Computed values

SiGe5C4 (space group Cm) by GGA-PBE (remark: doubtful: the cell and its end members may not have kept one structure) => energy of mixing ΔE_mix (reference states: Si3C2 and Ge3C2, both in space group Cm) 51.73 meV per atom